{"compound": "o-HfO2", "space_group": "Pca2_1", "system": "fluorine-scandium pair (F(O)–Sc(Hf)), charge -1, spin 1/2, on the O site with 3 Hf at a mean 2.10 Å, about C1 symmetry, nucleus: Sc with 6 O at 2.11 to 2.36 Å and 1 F at 2.14 Å, part of the defect, 3.89 Å from the atom with the most spin", "method": "PBEsol on HSE06 geometries", "remark": "transition-metal guests' couplings missed their lab check; this charge is never the stable one; the electron may be partly the host's own", "a_iso(⁴⁵Sc) [MHz]": -2.36, "axial ⁴⁵Sc HFC parameter b (A∥ = A_iso + 2b) [MHz]": -0.97}